Simulation summary

We ran r2SCAN shifted to the HSE06 gap+SOC on LiTlSrCl4 (P21/m, #11) and found that its lowest photon energy with direct absorption coefficient α_dir ≥ 1 μm⁻¹ is 5.29 eV, its theoretical excess of the optical onset over the energy gap is 0.21 eV, its lowest photon energy with direct absorption coefficient α_dir ≥ 10 μm⁻¹ is 5.34 eV, its direct optical absorption coefficient α at λ = 589 nm is 0.00 per μm and its η_max of an ideal 0.5 μm thick solar cell (direct transitions only) is 0.0 %.
When Mg5ZrIr6 (Cmmm, #65) is calculated with r2SCAN, the bare intraband plasma frequency ħω_p is 6.64 eV, the lowest bare plasma energy over all polarisations is 6.39 eV, the energy of the lowest-lying plasmon is 18.47 eV, the plasmonic figure of merit −ε′/ε″ at 633 nm is 0.13, the solar absorptance αs (opaque) is 34 % and the daylight transmission at 10 nm thickness is 28 %.
We ran r2SCAN on TlMgF3 (Pm-3m, #221) and found that its hull distance is 0.0 meV per atom, its cohesive energy per atom is 4.36 eV atom⁻¹, its volumetric mass density is 6.98 g/cc and its formation energy E_f calculated with spin–orbit coupling (SOC) is -3.030 eV atom⁻¹.
When ordered YCuSn0.5Si0.5 (P-6m2, #187) is calculated with r2SCAN, the bare intraband plasma frequency ħω_p is 2.90 eV, the lowest bare plasma energy over all polarisations is 1.69 eV, the energy of the lowest-lying plasmon is 14.11 eV, the plasmonic figure of merit −ε′/ε″ at 633 nm is 0.50, the solar absorptance αs (opaque) is 46 % and the daylight transmission at 10 nm thickness is 40 %.
We ran r2SCAN on Sr2CuAg3 (Fmmm, #69) and found that its nearest-neighbour Cu–Ag distance is 2.59 angstrom and its nearest-neighbour Sr–Ag distance is 3.34 angstrom.
When Sr2MgAu3Ge4 (P-4m2) is calculated with r2SCAN, the per-atom electron population of the occupied Au(5d) states is 9.6, the DOS-weighted average of E − EF over occupied Au 5d states is -5.09 eV, the per-atom electron population of the occupied Ge(4s) states is 1.7, the DOS-weighted average of E − EF over occupied Ge 4s states is -8.33 eV, the per-atom electron population of the occupied Ge(4p) states is 3.4 and the DOS-weighted average of E − EF over occupied Ge 4p states is -2.82 eV.
We ran r2SCAN+rVV10 on HgBeTe2 (Pmc21, #26) and found that its electron effective mass me* along the b direction is 0.21 mₑ, its me* along c is 0.30 mₑ and its electron effective mass along the a axis is 0.50 mₑ.
When RbLiSnS2 (C2/m) is calculated with r2SCAN+rVV10, the enthalpy of formation is -1.10 eV atom⁻¹.